Simulation summary

MACE-MPA-0 (machine-learned potential) gives a CoPdGeSi(110) slab in P4mm (4.6 Å film) a specific surface energy of 0.7 J m-2. PET-OMat-S (machine-learned potential) predicts that the (100) surface of SnCd2Te3 in I4/mmm (6.6 Å film) has a specific surface energy of 0.3 J m-2.